First-principles data

Within DFT-r2SCAN, Mo₆RuGa [Pm-3] is found to have a reflectivity for light of wavelength 450 nm of 65 %, a reflectivity for light of wavelength 550 nm of 67 %, a reflectivity for light of wavelength 633 nm of 66 % and a reflectivity for light of wavelength 650 nm of 66 %.
Within r²SCAN+rVV10, Sr₅Cd₂Sb₅F [Cmcm] is found to have a reflectivity for light of wavelength 450 nm of 42 %, a reflectivity for light of wavelength 550 nm of 37 %, a reflectivity for light of wavelength 633 nm of 36 % and a reflectivity for light of wavelength 650 nm of 35 %.
Au₄Zn₃ [R-3] was studied in DFT-r2SCAN, where its reflectivity for light of wavelength 450 nm equals 63 %, its reflectivity for light of wavelength 550 nm equals 64 %, its reflectivity for light of wavelength 633 nm equals 79 % and its reflectivity for light of wavelength 650 nm equals 82 %.
CoCu₂Al₈ [C2/m] was studied in DFT-r2SCAN, where its reflectivity for light of wavelength 450 nm equals 66 %, its reflectivity for light of wavelength 550 nm equals 64 %, its reflectivity for light of wavelength 633 nm equals 66 % and its reflectivity for light of wavelength 650 nm equals 66 %.
NbNiAuAl [P4mm] was studied in DFT-r2SCAN, where its reflectivity for light of wavelength 450 nm equals 45 %, its reflectivity for light of wavelength 550 nm equals 52 %, its reflectivity for light of wavelength 633 nm equals 49 % and its reflectivity for light of wavelength 650 nm equals 47 %.
LaMg₂Ga₂ [P4/mmm] was studied in DFT-r2SCAN, where its reflectivity for light of wavelength 450 nm equals 53 %, its reflectivity for light of wavelength 550 nm equals 53 %, its reflectivity for light of wavelength 633 nm equals 63 % and its reflectivity for light of wavelength 650 nm equals 65 %.
Within DFT-r2SCAN, Cu5SnGe [P4/mmm] is found to have a reflectivity for light of wavelength 450 nm of 48 %, a reflectivity for light of wavelength 550 nm of 42 %, a reflectivity for light of wavelength 633 nm of 58 % and a reflectivity for light of wavelength 650 nm of 64 %.
EuPtH₆ [R-3m] was studied in DFT-r2SCAN, where its reflectivity for light of wavelength 450 nm equals 17 %, its reflectivity for light of wavelength 550 nm equals 16 %, its reflectivity for light of wavelength 633 nm equals 14 % and its reflectivity for light of wavelength 650 nm equals 14 %.
Pd6BiSb [Pmma] was studied in DFT-r2SCAN, where its reflectivity for light of wavelength 450 nm equals 51 %, its reflectivity for light of wavelength 550 nm equals 57 %, its reflectivity for light of wavelength 633 nm equals 59 % and its reflectivity for light of wavelength 650 nm equals 60 %.
Ni₂Cu₂AuZn₂ [C2/m] was studied in DFT-r2SCAN, where its reflectivity for light of wavelength 450 nm equals 60 %, its reflectivity for light of wavelength 550 nm equals 59 %, its reflectivity for light of wavelength 633 nm equals 58 % and its reflectivity for light of wavelength 650 nm equals 59 %.
Within DFT-r2SCAN, La₃RhC₄ [C2/m] is found to have a reflectivity for light of wavelength 450 nm of 35 %, a reflectivity for light of wavelength 550 nm of 40 %, a reflectivity for light of wavelength 633 nm of 50 % and a reflectivity for light of wavelength 650 nm of 51 %.
Ga₄Al₃ [P6₃/m] was studied in DFT-r2SCAN, where its reflectivity for light of wavelength 450 nm equals 86 %, its reflectivity for light of wavelength 550 nm equals 84 %, its reflectivity for light of wavelength 633 nm equals 86 % and its reflectivity for light of wavelength 650 nm equals 87 %.